Simulation summary

compound & system & functional & remark & result \\
\hline
6-atom Cu cluster on Ru(0001), with a full layer of H in fcc hollows & lowest form found, unreacted with the surface & DFT-PBEsol & the same calculation in r2SCAN+rVV10 missed its lab check & binding energy per atom against isolated adatoms (positive if bound) 0.50 eV; energy to detach one atom as an isolated adatom 0.66 eV; energy per atom relative to the bulk metal 0.76 eV; binding energy per atom against free atoms (positive if bound) 3.32 eV; energy to split into adsorbed clusters of 3 and 3 atoms 0.37 eV \\
2-atom Ir cluster on TiN(111), with a full layer of O in the places of the next N, and H on one O in three & lowest form found, unreacted with the surface & r2SCAN+rVV10 & this method missed its lab check; rests on an intact structure that is metastable against reacting with the surface; an idealized termination & binding energy per atom against isolated adatoms (positive if bound) 1.66 eV; energy to detach one atom as an isolated adatom 3.32 eV; energy per atom relative to the bulk metal 4.55 eV; binding energy per atom against free atoms (positive if bound) 3.03 eV \\
Ti_6 cluster on the clean α-Al$_{2}$O$_{3}$(0001) surface & lowest form found, unreacted with the surface & r2SCAN+rVV10 & this method missed its lab check; the program warned about an electronic state & binding energy per atom against isolated adatoms (positive if bound) 0.65 eV; energy to detach one atom as an isolated adatom 0.90 eV; energy per atom relative to the bulk metal 0.85 eV; binding energy per atom against free atoms (positive if bound) 4.02 eV; energy to split into adsorbed clusters of 4 and 2 atoms 1.03 eV; energy to split into adsorbed clusters of 3 and 3 atoms 0.71 eV \\
clean InP(110) surface with an adsorbed Cu_6 cluster & lowest form found, unreacted with the surface & HSE06+D3(BJ)//r2SCAN+rVV10 & the same calculation in r2SCAN+rVV10 missed its lab check; an atom lies within the surface; may include a change of the surface itself; includes the cost of raising sunken adatoms to the surface; rests on an intact structure that is metastable against reacting with the surface; the program warned about an electronic state & binding energy per atom against isolated adatoms (positive if bound) 0.51 eV \\
Ir_6 cluster adsorbed on Ti(0001) & lowest form found, unreacted with the surface & r2SCAN+rVV10 & this method missed its lab check; the slab's magnetism may be an artefact & binding energy per atom against isolated adatoms (positive if bound) 0.23 eV; energy per atom relative to the bulk metal -0.69 eV; binding energy per atom against free atoms (positive if bound) 8.27 eV; energy to split into adsorbed clusters of 4 and 2 atoms 0.52 eV; energy to split into adsorbed clusters of 3 and 3 atoms 0.58 eV \\
clean ZrN(100) surface with an adsorbed Pt_6 cluster & lowest form found, unreacted with the surface & DFT-PBEsol & the same calculation in r2SCAN+rVV10 missed its lab check; a larger cell may hold a lower, longer shape & binding energy per atom against isolated adatoms (positive if bound) 0.60 eV; energy to detach one atom as an isolated adatom 0.53 eV; energy per atom relative to the bulk metal 0.62 eV; energy to split into adsorbed clusters of 4 and 2 atoms 1.01 eV; energy to split into adsorbed clusters of 3 and 3 atoms 0.65 eV \\
Cu3 cluster on defective freestanding 1L-MoS$_{2}$, with 1 of every 16 top-face S atoms missing & lowest form found, unreacted with the surface & DFT-PBEsol & the same calculation in r2SCAN+rVV10 missed its lab check; each separated part has a vacancy of its own & binding energy per atom against isolated adatoms (positive if bound) -0.27 eV; energy to detach one atom as an isolated adatom -0.08 eV \\
a 4-atom Sb cluster on Ta(110) & lowest form found, unreacted with the surface & r2SCAN+rVV10 & this method missed its lab check; a much lower form may have been missed & binding energy per atom against isolated adatoms (positive if bound) -0.02 eV; energy to detach one atom as an isolated adatom -0.04 eV; binding energy per atom against free atoms (positive if bound) 4.71 eV; energy to split into adsorbed clusters of 2 and 2 atoms -0.01 eV \\
a 6-atom Ag cluster on bare cubic TaN(100), distorted & lowest form found, unreacted with the surface & r2SCAN+rVV10 & this method missed its lab check; the slab's magnetism may be an artefact; a soft, vacancy-free slab, unlike the real crystal & binding energy per atom against isolated adatoms (positive if bound) 0.51 eV; energy per atom relative to the bulk metal 0.64 eV; binding energy per atom against free atoms (positive if bound) 2.53 eV; energy to split into adsorbed clusters of 4 and 2 atoms 1.15 eV; energy to split into adsorbed clusters of 3 and 3 atoms 1.44 eV \\
Ir4 cluster on Ir(111) & lowest form found, unreacted with the surface & RPBE & the same calculation in r2SCAN+rVV10 missed its lab check; a larger cell may hold a lower, longer shape & binding energy per atom against isolated adatoms (positive if bound) 0.59 eV; energy to detach one atom as an isolated adatom 0.62 eV; energy per atom relative to the bulk metal 1.22 eV; binding energy per atom against free atoms (positive if bound) 5.31 eV; energy to split into adsorbed clusters of 2 and 2 atoms 1.01 eV \\
Pd cluster (n = 5) deposited on α-cristobalite SiO$_{2}$(101) with 4.9 Q³ (single) silanols per nm² & lowest form found, unreacted with the surface & r2SCAN+rVV10 & this method missed its lab check; may include a change of the surface itself; the program warned about an electronic state & binding energy per atom against isolated adatoms (positive if bound) 0.94 eV; energy to detach one atom as an isolated adatom 1.27 eV; binding energy per atom against free atoms (positive if bound) 2.40 eV \\
a 5-atom Ti cluster on monolayer WSe2 & lowest form found, unreacted with the surface & r2SCAN+rVV10 & this method missed its lab check; rests on an intact structure that is metastable against reacting with the surface & binding energy per atom against isolated adatoms (positive if bound) 1.32 eV; energy to detach one atom as an isolated adatom 1.78 eV; energy per atom relative to the bulk metal 2.01 eV; binding energy per atom against free atoms (positive if bound) 2.86 eV; energy to split into adsorbed clusters of 3 and 2 atoms 2.39 eV \\
2-atom Mo cluster on chlorinated monoclinic HfO2(-111), with 2.3 terminal Cl and 6.9 bridging Cl per nm² & lowest form found, including any reaction with the surface & DFT-PBEsol & the same calculation in r2SCAN+rVV10 missed its lab check; may include a change of the surface itself; it reacts with the surface, and a lower structure may well be missing & binding energy per atom against isolated adatoms (positive if bound) 1.33 eV; energy per atom relative to the bulk metal 2.94 eV; binding energy per atom against free atoms (positive if bound) 4.17 eV \\
a 5-atom Pt cluster on bare GaN(10-10) & lowest form found, unreacted with the surface & r2SCAN+rVV10 & this method missed its lab check; a larger cell may hold a lower, longer shape & binding energy per atom against isolated adatoms (positive if bound) 0.85 eV; energy to detach one atom as an isolated adatom 1.44 eV; energy per atom relative to the bulk metal 1.18 eV; binding energy per atom against free atoms (positive if bound) 4.93 eV; energy to split into adsorbed clusters of 3 and 2 atoms 2.01 eV \\
Mo_2 cluster adsorbed on Ag(111) & lowest form found, unreacted with the surface & RPBE & the same calculation in r2SCAN+rVV10 missed its lab check & binding energy per atom against isolated adatoms (positive if bound) 1.44 eV; energy to detach one atom as an isolated adatom 2.88 eV; energy per atom relative to the bulk metal 2.77 eV; binding energy per atom against free atoms (positive if bound) 2.88 eV \\
clean NiAl(110) surface with an adsorbed Ru_4 cluster & lowest form found, unreacted with the surface & r2SCAN+rVV10 & this method missed its lab check & binding energy per atom against isolated adatoms (positive if bound) 0.61 eV; energy to detach one atom as an isolated adatom 1.58 eV; energy per atom relative to the bulk metal 1.52 eV; binding energy per atom against free atoms (positive if bound) 5.15 eV; energy to split into adsorbed clusters of 2 and 2 atoms 1.88 eV \\
a 5-atom W cluster on bare TaC(100) & lowest form found, unreacted with the surface & RPBE & the same calculation in r2SCAN+rVV10 missed its lab check & binding energy per atom against isolated adatoms (positive if bound) 2.05 eV; energy to detach one atom as an isolated adatom 2.39 eV; energy per atom relative to the bulk metal 1.73 eV; binding energy per atom against free atoms (positive if bound) 5.92 eV; energy to split into adsorbed clusters of 3 and 2 atoms 3.52 eV \\
a 4-atom Pd cluster on Cu(100) & lowest form found, unreacted with the surface & DFT-PBEsol & the same calculation in r2SCAN+rVV10 missed its lab check; a larger cell may hold a lower, longer shape & binding energy per atom against isolated adatoms (positive if bound) 0.27 eV; energy to detach one atom as an isolated adatom 0.43 eV; energy per atom relative to the bulk metal 0.26 eV; binding energy per atom against free atoms (positive if bound) 4.19 eV; energy to split into adsorbed clusters of 2 and 2 atoms 0.52 eV \\
a 2-atom Mo cluster on Si(111), with one CH3 on each top Si atom & lowest form found, unreacted with the surface & r2SCAN+rVV10 & this method missed its lab check; an atom lies within the surface; includes the cost of raising sunken adatoms to the surface; rests on an intact structure that is metastable against reacting with the surface & binding energy per atom against isolated adatoms (positive if bound) -0.38 eV; energy to detach one atom as an isolated adatom -0.76 eV \\
a 4-atom Rh cluster on monolayer 1T-SnS2 & lowest form found, unreacted with the surface & rev-vdW-DF2 & the same calculation in r2SCAN+rVV10 missed its lab check; rests on an intact structure that is metastable against reacting with the surface; the flat form isn't level & binding energy per atom against isolated adatoms (positive if bound) -0.42 eV; energy per atom relative to the bulk metal 1.37 eV; binding energy per atom against free atoms (positive if bound) 4.74 eV \\
Ag_3 cluster adsorbed on Pt(111) & lowest form found, unreacted with the surface & DFT-PBEsol & the same calculation in r2SCAN+rVV10 missed its lab check & binding energy per atom against isolated adatoms (positive if bound) 0.12 eV; energy to detach one atom as an isolated adatom 0.27 eV; energy per atom relative to the bulk metal 0.08 eV; binding energy per atom against free atoms (positive if bound) 3.01 eV \\
W2 adsorbed on clean wurtzite ZnO(10$\bar{1}$0) & lowest form found, unreacted with the surface & HSE06+D3(BJ)//r2SCAN+rVV10 & the same calculation in r2SCAN+rVV10 missed its lab check; rests on an intact structure that is metastable against reacting with the surface & binding energy per atom against isolated adatoms (positive if bound) 1.48 eV; energy to detach one atom as an isolated adatom 2.95 eV; binding energy per atom against free atoms (positive if bound) 4.22 eV \\
Ru_4 cluster on the clean α-MoO$_{3}$(010) surface & lowest form found, unreacted with the surface & r2SCAN+rVV10 & this method missed its lab check & binding energy per atom against isolated adatoms (positive if bound) 0.75 eV; energy per atom relative to the bulk metal 2.13 eV; binding energy per atom against free atoms (positive if bound) 4.54 eV; energy to split into adsorbed clusters of 2 and 2 atoms 0.76 eV \\
Mn4 cluster adsorbed on monolayer WS$_{2}$ & lowest form found, unreacted with the surface & r2SCAN+rVV10 & this method missed its lab check & binding energy per atom against isolated adatoms (positive if bound) 0.92 eV; energy to detach one atom as an isolated adatom 1.43 eV; binding energy per atom against free atoms (positive if bound) 1.57 eV \\